MACE-MPA-0 (machine-learned potential) run on PtNiAl3 [P3m1], +1% biaxial strain in the (0001) plane finished: energy difference ΔE with respect to the unstrained lattice = 2.405 meV per atom, average in-plane stress (σ_xx + σ_yy)/2 (tensile > 0) = 2.532 GPa
PET-OMat-S (machine-learned potential) run on monoclinic ordered Ta₀.₅Nb₀.₅C [Cm, monoclinic] (remark: without LO-TO splitting) finished: highest-frequency Γ mode without LO–TO splitting = 649 cm-1
PET-OMAD-S (machine-learned potential) run on orthorhombic Cs₂Te₃ [Cmc2₁, orthorhombic], +1.5% shear strain between [100] and [010] finished: energy difference ΔE with respect to the unstrained lattice = 0.211 meV per atom, shear stress = 0.105 GPa
EAM (force field) run on rhombohedral Ta₂WCo₉ [R3m, rhombohedral], -0.75% uniaxial strain along [11-20] finished: cell volume per atom = 12.2 Å3/atom